Computed values

With hybrid DFT (HSE06), we obtain for Mg<sub>3</sub>Pb<sub>4</sub>S<sub>7</sub> [R-3m, No. 166] (under uniaxial strain of +1.5% in the [0001] direction) a theoretical E<sub>gap</sub> of 0.3 eV.
With r2SCAN+rVV10, we obtain for RhNi2Co3 [P4/mmm] a theoretical E<sub>gap</sub> of 0.0 eV.
With DFT (PBEsol), we obtain for AgMn2GaSe4 [I-42m] (on the lattice of AgCd2GaSe4) (remark: doubtful: the gap is so narrow that the bands may be crossed or inverted) a theoretical E<sub>gap</sub> of 0.1 eV.
With vdW-DF, we obtain for TiNb<sub>2</sub>Pt [P4<sub>2</sub>/mmc, No. 131] a theoretical E<sub>gap</sub> of 0.0 eV.
Calculations on TiAs<sub>2</sub>O<sub>6</sub>H<sub>2</sub> [P-3, No. 147] (in the TiAs<sub>2</sub>O<sub>6</sub>F<sub>2</sub> lattice) with GW (G₀W₀@PBEsol) yield a theoretical E<sub>gap</sub> of 5.2 eV.
With vdW-DF-cx, we obtain for RuAl<sub>5</sub> [Pmmm, No. 47] a theoretical E<sub>gap</sub> of 0.0 eV.
Calculations on 2H-WSe2 [P63/mmc] (+1.2% shear strain between [11-20] and [1-100]) with N12 yield a theoretical E<sub>gap</sub> of 1.0 eV. Experiment gives unstrained WSe2 (P63/mmc) a band gap of 1.2 eV (indirect).
With HSE12, we obtain for CaZnGa<sub>3</sub> [I-4m2, No. 119] a theoretical E<sub>gap</sub> of 0.0 eV.
Calculations on MgZr<sub>2</sub>Rh<sub>3</sub> [P4/mmm, No. 123] with hybrid DFT (HSE06) yield a theoretical E<sub>gap</sub> of 0.0 eV.
Calculations on CdZnS2 [P3m1] with WC yield a theoretical E<sub>gap</sub> of 1.3 eV.
Calculations on SrMg2Bi2 [I4/mmm] (+2% biaxial strain in the (001) plane, other dimensions held) with GW (G₀W₀@r2SCAN) (remark: doubtful: the step to a band edge, which was taken from another method's bands, may not hold here) yield a theoretical E<sub>gap</sub> of 0.4 eV.
With hybrid DFT (HSE06), we obtain for lithium thiogallate [P-4m2, No. 115] a theoretical E<sub>gap</sub> of 3.4 eV. In the lab, LiGaS2 (Pna21) shows a band gap of 4.15 eV.